[DD-RSH-CAM] monoclinic HZO (space group P21, #4), C incorporated on the Zr sublattice, ordered alloy: nearest-neighbor C-O distance (charge state -3) = 1.37 Å, C displacement from the ideal lattice site, charge state -3 = 1.58 Å, nearest-neighbor C-O distance (charge state -4) = 1.35 Å, C displacement from the ideal lattice site, charge state -4 = 1.63 Å
[HSE06] bixbyite scandia, C incorporated on the O sublattice (remark: this charge state isn't settled): nearest-neighbor C-O distance (charge state +4) = 1.30 Å, C displacement from the ideal lattice site, charge state +4 = 2.04 Å, nearest-neighbor C-O distance (charge state +3) = 1.40 Å, C displacement from the ideal lattice site, charge state +3 = 1.96 Å, nearest-neighbor C-O distance (charge state +2) = 1.34 Å, C displacement from the ideal lattice site, charge state +2 = 0.94 Å